Simulation summary

[r²SCAN with spin–orbit coupling] delta-YPS in Pnma, hole-type charge carriers: S (300 K, doping 1e+18 cm⁻³) = 705 μV K⁻¹, S (300 K, doping 1e+19 cm⁻³) = 507 μV K⁻¹, S (300 K, doping 1e+20 cm⁻³) = 309 μV K⁻¹, S (300 K, doping 1e+21 cm⁻³) = 115 μV K⁻¹
[r2SCAN] ScLa₃O₆ in Cmc2₁: spontaneous polarization = 29.9 μC cm⁻², upper bound on the polarization switching barrier = 123 meV/atom, potential-well depth of the polar phase (upper limit) = 123 meV/atom, upper bound on the ideal switching field = 67.8 MV/cm, energy difference ΔE (non-polar reference minus polar structure) = 123 meV/atom